Simulation summary

compound; symmetry; case; theory; volume [Å³/atom]
TiMoReSe6; P3m1; -; r2SCAN+rVV10; 21
LaAlF6; Fm-3m; -; PBEsol; 18
FeCo2Al3; I4/mmm; I4/mmm order with 67% unlike pairs; r²SCAN; 11
BiHf5N4; C2/m; -; r²SCAN; 16